compound & space group & case & theory & remark & energy relative to the Cmc21 ordering with 33% unlike pairs [meV/atom] \\
\hline
MgZn$_2$O$_3$ & Cmc2$_1$ & ordered Cmc21 structure with 44% unlike-atom pairs & PBE+D3(BJ) & doubtful: it includes the strain energy of another functional's geometry & -1.376 \\